With HSE12, we obtain for a neutral Rb vacancy (site 3 of 3) in tetragonal FrRb3Se2 [P-4m2] (24-atom supercell) a calculated largest Eg near the Fermi energy of 2.232 eV, a calculated electronic gap between occupied and empty levels of 0.058 eV, a total spin moment per cell of 1 μ_B and a maximum site-projected spin moment of 0.210 μ_B.